Calculated properties

Within r2SCAN, MgZnSe2 (P-4m2) is found to have a rms displacement along one axis (Mg, 0 K) of 5.9 pm, a rms displacement along one axis (Mg, 300 K) of 11.8 pm, a rms displacement along one axis (Zn, 0 K) of 5.0 pm, a rms displacement along one axis (Zn, 300 K) of 12.0 pm, a rms displacement along one axis (Se, 0 K) of 4.4 pm and a rms displacement along one axis (Se, 300 K) of 10.6 pm.

Cu2CdGeSe3S (Cm) was studied in r2SCAN, where its rms displacement along one axis (S, 0 K) equals 5.1 pm, its rms displacement along one axis (S, 300 K) equals 10.5 pm, its rms displacement along one axis (Cu, 0 K) equals 5.6 pm, its rms displacement along one axis (Cu, 300 K) equals 14.2 pm, its rms displacement along one axis (Ge, 0 K) equals 4.1 pm and its rms displacement along one axis (Ge, 300 K) equals 9.5 pm.

Within r2SCAN, Cu2InGaS4 (I-4) is found to have a rms displacement along one axis (In, 0 K) of 4.1 pm and a rms displacement along one axis (In, 300 K) of 9.9 pm.

Within r2SCAN, Mg3V2O8 (Cmce) is found to have a rms displacement along one axis (O, 0 K) of 5.5 pm, a rms displacement along one axis (O, 300 K) of 7.9 pm, a rms displacement along one axis (Mg, 0 K) of 5.1 pm, a rms displacement along one axis (Mg, 300 K) of 7.5 pm, a rms displacement along one axis (V, 0 K) of 3.6 pm and a rms displacement along one axis (V, 300 K) of 6.1 pm.

AgScSe2 (P212121) was studied in r2SCAN, where its rms displacement along one axis (Sc, 0 K) equals 5.0 pm, its rms displacement along one axis (Sc, 300 K) equals 10.6 pm, its rms displacement along one axis (Se, 0 K) equals 4.4 pm, its rms displacement along one axis (Se, 300 K) equals 10.5 pm, its rms displacement along one axis (Ag, 0 K) equals 5.7 pm and its rms displacement along one axis (Ag, 300 K) equals 19.0 pm.

post-perovskite MgGeO3 was studied in r2SCAN, where its rms displacement along one axis (O, 0 K) equals 5.0 pm, its rms displacement along one axis (O, 300 K) equals 6.7 pm, its rms displacement along one axis (Mg, 0 K) equals 6.1 pm, its rms displacement along one axis (Mg, 300 K) equals 11.8 pm, its rms displacement along one axis (Ge, 0 K) equals 3.3 pm and its rms displacement along one axis (Ge, 300 K) equals 5.7 pm.

Within r2SCAN, LiAlP2S6 (C2/c) is found to have a rms displacement along one axis (S, 0 K) of 5.5 pm and a rms displacement along one axis (S, 300 K) of 11.2 pm.

Within r2SCAN, Cu3NbSe2S2 (Cmm2) is found to have a rms displacement along one axis (S, 0 K) of 5.0 pm, a rms displacement along one axis (S, 300 K) of 9.9 pm, a rms displacement along one axis (Cu, 0 K) of 5.1 pm, a rms displacement along one axis (Cu, 300 K) of 12.0 pm, a rms displacement along one axis (Se, 0 K) of 4.3 pm and a rms displacement along one axis (Se, 300 K) of 10.0 pm.

Cu6Zn3As4S12 (R3) was studied in r2SCAN, where its rms displacement along one axis (S, 0 K) equals 5.1 pm, its rms displacement along one axis (S, 300 K) equals 9.7 pm, its rms displacement along one axis (Cu, 0 K) equals 5.2 pm, its rms displacement along one axis (Cu, 300 K) equals 12.2 pm, its rms displacement along one axis (Zn, 0 K) equals 4.8 pm and its rms displacement along one axis (Zn, 300 K) equals 10.9 pm.

pirquitasite (Ag2ZnSnS4) (I-4) was studied in r2SCAN, where its rms displacement along one axis (S, 0 K) equals 5.4 pm, its rms displacement along one axis (S, 300 K) equals 12.2 pm, its rms displacement along one axis (Zn, 0 K) equals 5.1 pm, its rms displacement along one axis (Zn, 300 K) equals 12.6 pm, its rms displacement along one axis (Ag, 0 K) equals 5.7 pm and its rms displacement along one axis (Ag, 300 K) equals 18.1 pm.

Within r2SCAN, BaCuScS3 (Cmcm) is found to have a rms displacement along one axis (S, 0 K) of 5.0 pm, a rms displacement along one axis (S, 300 K) of 8.7 pm, a rms displacement along one axis (Sc, 0 K) of 4.7 pm, a rms displacement along one axis (Sc, 300 K) of 8.6 pm, a rms displacement along one axis (Cu, 0 K) of 5.0 pm and a rms displacement along one axis (Cu, 300 K) of 10.7 pm.

Within r2SCAN, Mg3N2 (Ia-3) is found to have a rms displacement along one axis (N, 0 K) of 5.3 pm, a rms displacement along one axis (N, 300 K) of 6.6 pm, a rms displacement along one axis (Mg, 0 K) of 4.9 pm and a rms displacement along one axis (Mg, 300 K) of 6.8 pm.

chalcopyrite CuInS2 (I-42d) was studied in r2SCAN, where its rms displacement along one axis (S, 0 K) equals 5.1 pm, its rms displacement along one axis (S, 300 K) equals 9.9 pm, its rms displacement along one axis (Cu, 0 K) equals 5.5 pm, its rms displacement along one axis (Cu, 300 K) equals 13.1 pm, its rms displacement along one axis (In, 0 K) equals 4.1 pm and its rms displacement along one axis (In, 300 K) equals 10.3 pm.

AgZn2AlS4 (I-42m) was studied in r2SCAN, where its rms displacement along one axis (Al, 0 K) equals 5.1 pm, its rms displacement along one axis (Al, 300 K) equals 9.2 pm, its rms displacement along one axis (S, 0 K) equals 5.0 pm, its rms displacement along one axis (S, 300 K) equals 9.7 pm, its rms displacement along one axis (Zn, 0 K) equals 4.9 pm and its rms displacement along one axis (Zn, 300 K) equals 10.9 pm.

6H-ZnS (P63mc) was studied in r2SCAN, where its rms displacement along one axis (S, 0 K) equals 4.9 pm, its rms displacement along one axis (S, 300 K) equals 9.1 pm, its rms displacement along one axis (Zn, 0 K) equals 4.7 pm and its rms displacement along one axis (Zn, 300 K) equals 10.4 pm.

Within r2SCAN, SrMg2(PO4)2 (P-3) is found to have a rms displacement along one axis (Sr, 0 K) of 4.5 pm and a rms displacement along one axis (Sr, 300 K) of 10.6 pm.